HfGeSi4N8 in I-4, +1% uniaxial strain along [001] by HSE06@PBE => calculated direct gap Eg,dir 3.910 eV
cubic Ba2BiTaO6 by DFT-PBEsol => V/N 15.8 Å³/atom